DFT results

- gas-phase dissociation GeCl4(NMe3)⁻ (in loosely held pieces) → GeCl3(NMe3)⁻ (as loosely held pieces) + Cl: ωB97M-V//ωB97X-D3(BJ) (remark: not checked against measurements) dissociation energy at 0 K 1.94 eV
- SiF$_{2}$Cl⁺ formation from gaseous SiF$_{2}$Cl$_{2}$⁺ by neutral loss of Cl: ωB97M-V//ωB97X-D3(BJ) (remark: not checked against measurements) dissociation energy at 0 K 1.50 eV
- InFCl⁺ formation from gaseous InFCl$_{2}$⁺ by neutral loss of Cl: ωB97M-V//ωB97X-D3(BJ) (remark: not checked against measurements) dissociation energy at 0 K 0.80 eV
- gas-phase dissociation Si(nPr)(OMe)⁻ → Si(nPr) + OCH3⁻: ωB97M-V//ωB97X-D3(BJ) (remark: not checked against measurements) dissociation energy at 0 K 3.31 eV
- the gas-phase dissociation ZrF4(OH2)⁻ (in loosely held pieces) → ZrF3(OH2)⁻ + F: ωB97M-V//ωB97X-D3(BJ) (remark: not checked against measurements) dissociation energy at 0 K 6.35 eV
- dissociation of gaseous AsHF⁺ into AsF and H⁺: ωB97M-V//ωB97X-D3(BJ) (remark: not checked against measurements) dissociation energy at 0 K 7.06 eV
- gas-phase dissociation Sb(vinyl)⁻ → Sb + C2H3⁻: ωB97M-V//ωB97X-D3(BJ) (remark: not checked against measurements) dissociation energy at 0 K 2.98 eV
- gas-phase dissociation Co(NH2)(chd)⁺ → Co(chd)⁺ + NH2, chd: 1,3-cyclohexadiene: ωB97M-V//ωB97X-D3(BJ) (remark: not checked against measurements; a ground state's spin is unsure) dissociation energy at 0 K 2.69 eV
- gas-phase dissociation MgCp⁺ → Mg + Cp⁺: ωB97M-V//ωB97X-D3(BJ) (remark: not checked against measurements; unsure, as CCSD(T) disagrees) dissociation energy at 0 K 3.59 eV
- gas-phase dissociation of the loosely bound CHClBr$_{2}$⁻ complex into CHBr$_{2}$⁻ and Cl: ωB97M-V//ωB97X-D3(BJ) (remark: not checked against measurements) dissociation energy at 0 K 2.78 eV
- gas-phase dissociation CrO2H(OiPr)⁻ → Cr(O)H(OiPr) + O⁻: ωB97M-V//ωB97X-D3(BJ) (remark: not checked against measurements; the double hybrid and the other functionals disagree) dissociation energy at 0 K 5.63 eV
- AlH(NiPr$_{2}$)⁻(g) → Al(NiPr$_{2}$)(g) + H⁻(g): ωB97M-V//ωB97X-D3(BJ) (remark: not checked against measurements) dissociation energy at 0 K 2.04 eV
- gas-phase dissociation SiH3(dmae)⁺ (rearranged) → SiH2(dmae)⁺ + H, dmae: 2-dimethylaminoethoxo: ωB97M-V//ωB97X-D3(BJ) (remark: not checked against measurements) dissociation energy at 0 K 0.56 eV
- gas-phase dissociation NiCl2(thf)⁺ (in loosely held pieces) → NiCl2⁺ + THF, thf: tetrahydrofuran: ωB97M-V//ωB97X-D3(BJ) (remark: not checked against measurements; a ground state's spin is unsure; spin-contaminated; DFT may falsely share the charge between the ion's pieces) dissociation energy at 0 K 3.88 eV
- gas-phase dissociation ZrF4(CO)⁺ (in loosely held pieces) → ZrF3(CO)⁺ + F: ωB97M-V//ωB97X-D3(BJ) (remark: not checked against measurements; DFT may falsely share the charge between the ion's pieces) dissociation energy at 0 K 1.38 eV
- gas-phase dissociation Hf(NMe2)3⁻ → Hf(NMe2)2 + NMe2⁻: ωB97M-V//ωB97X-D3(BJ) (remark: not checked against measurements; more diffuse functions might bind the anion more) dissociation energy at 0 K 3.28 eV
- dissociation of gaseous HSCH$_{2}$CH$_{2}$SH⁺ into HSCH$_{2}$CH$_{2}$S and H⁺, parent molecule: 1,2-ethanedithiol: ωB97M-V//ωB97X-D3(BJ) (remark: not checked against measurements) dissociation energy at 0 K 8.59 eV
- gas-phase dissociation ZnEt(OSiH3)⁻ → Zn(OSiH3)⁻ + C2H5: ωB97M-V//ωB97X-D3(BJ) (remark: not checked against measurements) dissociation energy at 0 K 1.02 eV
- the gas-phase dissociation TeH⁻ → Te + H⁻: ωB97M-V//ωB97X-D3(BJ) (remark: not checked against measurements) dissociation energy at 0 K 3.94 eV
- dissociation of gaseous CBr$_{3}$⁺ into CBr$_{2}$ and Br⁺: ωB97M-V//ωB97X-D3(BJ) (remark: not checked against measurements) dissociation energy at 0 K 6.16 eV
- OCH$_{2}$CF$_{3}$ neutral loss (TaCl$_{4}$(OCH$_{2}$CF$_{3}$)⁻ → TaCl$_{4}$⁻, gas phase): ωB97M-V//ωB97X-D3(BJ) (remark: not checked against measurements; a ground state's spin is unsure) dissociation energy at 0 K 4.54 eV
- gas-phase fragmentation of the CoOBr$_{2}$⁻ anion to CoBr$_{2}$⁻ and atomic oxygen: ωB97M-V//ωB97X-D3(BJ) (remark: not checked against measurements; unsure, as CCSD(T) disagrees; the double hybrid and the other functionals disagree) dissociation energy at 0 K 3.44 eV
- the gas-phase dissociation ZrF⁺ → Zr + F⁺: ωB97M-V//ωB97X-D3(BJ) (remark: not checked against measurements; an atom's spin-orbit lowering may be too small) dissociation energy at 0 K 17.02 eV
- gas-phase dissociation SiH3(SiMe3)⁺ → SiH3⁺ + SiMe3: ωB97M-V//ωB97X-D3(BJ) (remark: not checked against measurements) dissociation energy at 0 K 2.81 eV
- GeCl$_{3}$I⁻(g) → GeCl$_{3}$(g) + I⁻(g): ωB97M-V//ωB97X-D3(BJ) (remark: not checked against measurements) dissociation energy at 0 K 1.77 eV
- gas-phase dissociation Si(nPr)(OMe)2⁻ → Si(nPr)(OMe) + OCH3⁻: ωB97M-V//ωB97X-D3(BJ) (remark: not checked against measurements) dissociation energy at 0 K 3.02 eV
- gas-phase dissociation BMe2(NSi2H6)⁻ → BMe(NSi2H6) + CH3⁻: ωB97M-V//ωB97X-D3(BJ) (remark: not checked against measurements; the ion is at best metastable) dissociation energy at 0 K 3.51 eV
- gas-phase dissociation AlH2(vinyl)⁻ → AlH2 + C2H3⁻: ωB97M-V//ωB97X-D3(BJ) (remark: not checked against measurements) dissociation energy at 0 K 3.47 eV
- NiPr$_{2}$ neutral loss (SiCl$_{2}$(NiPr$_{2}$)⁻ → SiCl$_{2}$⁻, gas phase): ωB97M-V//ωB97X-D3(BJ) (remark: not checked against measurements) dissociation energy at 0 K 3.39 eV
- gas-phase dissociation ZnCl(hmds)⁺ → Zn(hmds) + Cl⁺, hmds: bis(trimethylsilyl)amido: ωB97M-V//ωB97X-D3(BJ) (remark: not checked against measurements) dissociation energy at 0 K 9.33 eV
- gas-phase dissociation Ta(O)Me2⁻ → TaMe2⁻ + O: ωB97M-V//ωB97X-D3(BJ) (remark: not checked against measurements; a ground state's spin is unsure) dissociation energy at 0 K 8.74 eV
- the gas-phase dissociation RuH(CO)⁻ → RuH⁻ + CO: ωB97M-V//ωB97X-D3(BJ) (remark: not checked against measurements; a ground state's spin is unsure; spin-contaminated) dissociation energy at 0 K 2.31 eV